PBEsol gives Si: silicon with 1 C, 2 N and 1 H added, and 1 Si removed, in charge state +1, structure 63320a an energy relative to the starting structure of -2.71 eV.